{"formula": "low-density amorphous InGaZnO4 (4.75 g/cm³)", "case": "Zn atom (bonded to 4 O at 1.92 to 2.04 Å), pristine, quenched model 1", "xc": "HSE06 on r2SCAN geometries", "remark": "such values missed their lab check; a learned potential made the glass", "quadrupole coupling C_Q of ⁶⁷Zn [MHz]": 23.5}